First-principles data

Within ωB97M-V/SMD//B3LYP-D4, SiH3-Cl dissolved in H2O (before any attack on the bond shown by the dash) is found to have a WBI(Si–Cl_leaving) of 0.86, a charge of the central Si in Knizia's intrinsic atomic orbital scheme of 0.82 e, an IAO charge on the leaving Cl of -0.38 e, a HOMO level of -11.199 eV and an ε_LUMO (orbital may be diffuse) of 0.975 eV.